When ZrTa2Zn (P4/nmm, No. 129) is calculated with r2SCAN meta-GGA, the ΔEf is -0.2 eV atom⁻¹.
When CoGa2VTe6 (P-3m1) is calculated with HSE06+D3, the ΔEf is -0.4 eV atom⁻¹.